Simulation summary

compound & space group & system & theory & remark & result & experiment \\
\hline
Ga$_2$AlSb$_3$(100) surface & Imm2, No. 44 & film thickness 6.5 Å & TPSS & - & electron affinity 4.62 eV & - \\
ordered AlAs$_{0.75}$Sb$_{0.25}$(11$\bar{2}$0) surface & R3m, No. 160 & film thickness 6.2 Å & PET-MAD-S 1.6+D3(BJ) (machine-learned potential) & - & E$_{surf}$ 0.91 J/m² & - \\
AgPS3 & C2/m & (110) surface, 22.6 Å film & MACE-MPA-0 (machine-learned potential) & - & E$_{surf}$ 0.04 J/m² & - \\
AgAsO$_2$(001) surface & C2, No. 5 & film thickness 12.6 Å & AM05 & - & electron affinity 2.73 eV & - \\
SnGeO4 & P-421m & (100) surface, 4.6 Å film & DFT-PBE & - & VBM depth below vacuum 8.38 eV & - \\
HfSe$_2$ & P6$_3$/mmc, No. 194 & 2D sheet, 4-layer slab & PBE+D3(BJ) & doubtful: the cell may not be fully relaxed & cleavage energy E$_{cl}$ 0.44 J/m² & - \\
akdalaite (HAl$_5$O$_8$) & - & V$_{\mathrm{O}}^{0}$ (site 3 of 4), 28-atom supercell, elemental reference states & DFT-PBEsol & doubtful: it includes the strain energy of another functional's geometry & E$_{form}$ 6.77 eV & - \\
W$_2$MoN$_3$ & P$\bar{6}$m2, No. 187 & W$_{\mathrm{Mo}}^{0}$, 24-atom supercell, elemental reference states & PET-OMat-S (machine-learned potential) & - & E$_{form}$ 0.42 eV & - \\
AgBiS(010) surface & Pnma, No. 62 & film thickness 4.4 Å & DFT-HSE06 & - & electron affinity 4.56 eV & - \\
ordered Mg$_{0.6}$Zn$_{0.4}$O(010) surface & Immm, No. 71 & film thickness 8.6 Å & HSE06@PBE & - & theoretical E$_g$^dir 4.030 eV & - \\
Ga-I(010) surface & - & film thickness 11.5 Å & r²SCAN+D3(BJ) & - & work function φ 4.65 eV & Ga (Cmce): work function = 4.2 eV (metallic) \\
Mg$_3$ZnCd$_2$Te$_6$(010) surface & Cm, No. 8 & film thickness 20.4 Å & DFT-PBEsol & - & electron affinity 3.89 eV & - \\
Si-II(110) surface & - & film thickness 11.8 Å & PET-OMat-S (machine-learned potential) & - & E$_{surf}$ 1.08 J/m² & Si (Fd-3m): surface energy = 1.81 J/m² (single crystal, (110) face, double cantilever beam) \\
ordered ZnS$_{0.5}$Se$_{0.5}$ & P3m1, No. 156 & - & DFT (LDA) & - & theoretical band gap 1.35 eV & - \\
GeSb$_2$Te$_4$ & R$\bar{3}$m, No. 166 & V$_{\mathrm{Te}}^{0}$ (next to 3 Ge and 3 Te), 28-site supercell & DFT-PBEsol & - & electronic DOS in a window of about ±0.4 eV centered on the Fermi energy 0.524 states/eV per atom & - \\
rock salt YS(001) surface & - & film thickness 16.4 Å & DFT-r2SCAN & - & electronic DOS in a window of about ±0.2 eV centered on the Fermi energy 0.394 states/eV per atom & - \\
Y2AlSi2 & C2/m & neutral Al vacancy, under +1.5% of biaxial strain in the (001) plane, 35-atom cell & DFT-PBEsol & - & mean radial displacement of the defect's first coordination shell (positive outward) -0.027 Å; largest host-atom relaxation distance 0.046 Å & - \\
Cu$_4$ZrPd$_3$ & Im$\bar{3}$m, No. 229 & - & DFT-r2SCAN & doubtful: it includes the strain energy of another functional's geometry & E$_{mix}$ (ref. CuZr and CuPd, both Pm$\bar{3}$m) -34.25 meV atom⁻¹ & - \\
Pt(001) surface & Fm$\bar{3}$m, No. 225 & film thickness 7.8 Å & DFT (LDA) & - & work function φ 5.99 eV & Pt (fcc (A1), Fm-3m): work function = 5.3 eV (thermionic) \\
LuTaO4 & I41/amd & - & DFT-PBEsol & - & hole effective mass m$_h$* harmonically averaged over directions 1.544 m_e & - \\
ordered InSe$_{0.5}$S$_{0.5}$ & P$\bar{3}$m1, No. 164 & - & PBE+D3 & - & atomic volume 28.5 Å3/atom & - \\
Ge2Si7C3 & Cm & neutral Ge-on-C antisite (site 1 of 3), 36-atom cell & MS2 & - & theoretical electronic gap between occupied and empty levels 0.000 eV & - \\
PtNiSi$_2$(100) surface & Pmn2$_1$, No. 31 & film thickness 3.5 Å & DFT-PBE & - & E$_{surf}$ 1.54 J/m² & - \\
CdZnSeTe(11$\bar{2}$0) surface & R3m, No. 160 & film thickness 6.4 Å & DFT-r2SCAN & - & average nearest-neighbor distance ⟨d$_{NN}$⟩ 2.509 Å; film thickness measured between the outermost atomic centers 4.672 Å; shortest interatomic distance 2.378 Å & - \\